Computed values

ωB97M-V/SMD//B3LYP-D4 with 12 explicit outer waters and a learned potential's vibrations predicts that the aqueous conversion of [Hg(C3H4N2)(OH)(H2O)2]⁺ (seesaw, singlet, ligand bound by 1 ring N, protonated at ring N) to [Hg(C3H4N2)(OH)(H2O)]⁺ (T-shaped, singlet, ligand bound by 1 ring N, protonated at ring N) (balanced by liquid water; ligand, in any protonation state: imidazole) (remark: not checked against measurements; unsure by about 10 kJ/mol) has a ΔG⦵ at 25 °C of 8.0 kJ/mol.

ωB97M-V/SMD//B3LYP-D4 with no outer waters predicts that the aqueous conversion of [Pb(C3H4N2)(H2O)3]²⁺ (distorted seesaw, singlet, ligand bound by 1 ring N, protonated at ring N) to [Pb(C3H4N2)(H2O)5]²⁺ (pentagonal pyramidal, singlet, ligand bound by 1 ring N, protonated at ring N) (balanced by liquid water; ligand, in any protonation state: imidazole) (remark: not checked against measurements) has a ΔG⦵ at 25 °C of 14.3 kJ/mol.

PBE0-D3(BJ)/SMD//B3LYP-D4 with no outer waters gives the aqueous conversion of [Fe(CH3S)(H2O)5]²⁺ (octahedral, sextet, ligand bound by 1 thiol S) to [Fe(CH3S)(H2O)4]²⁺ (square pyramidal, sextet, ligand bound by 1 thiol S) (balanced by liquid water; ligand, in any protonation state: methanethiolate) (remark: not checked against measurements; a ligand is largely a radical, so the oxidation state is only formal) a ΔG⦵ at 25 °C of 18.0 kJ/mol.

PBE0-D3(BJ)/SMD//B3LYP-D4 with no outer waters gives the aqueous conversion of [Cu(C2H3N3)2(H2O)3]²⁺ (square pyramidal, doublet, ligand bound by 2 ring N, protonated at ring N ×2) to [Cu(C2H3N3)2(H2O)4]²⁺ (octahedral, doublet, ligand bound by 2 ring N, protonated at ring N ×2) (balanced by liquid water; ligand, in any protonation state: 1,2,4-triazole) (remark: not checked against measurements) a ΔG⦵ at 25 °C of 10.4 kJ/mol.